Simulation summary

formula  symmetry  system  theory  remark  result
ordered Ge$_{0.75}$Si$_{0.25}$  P3m1  As$_{\mathrm{Si}}$ center (site 3 of 3), substituted fraction x = 1/9  GGA-PBE  doubtful  total spin moment per cell 0.353 μB; largest on-site spin moment 0.024 μB
ordered In$_{0.5}$Sc$_{0.5}$N(010) surface  Pna2$_{1}$  d$_{slab}$ = 7.0 Å  RPBE  doubtful: it includes the strain energy of another functional's geometry  surface formation energy 1.32 J m-2
ordered V$_{2}$Mo$_{0.5}$W$_{0.5}$O$_{8}$  C2  -  r²SCAN  -  ΔE$_{f}$ -2.35 eV per atom
vacancy-ordered double perovskite Rb2PtBr6  Fm-3m  neutral Br interstitial, 36-atom cell  PBE0  -  calculated largest eigenvalue gap in the neighborhood of the Fermi level 1.493 eV; calculated gap between the highest occupied and lowest unoccupied levels 1.004 eV; total spin moment per cell 1 μB; largest on-site spin moment 0.341 μB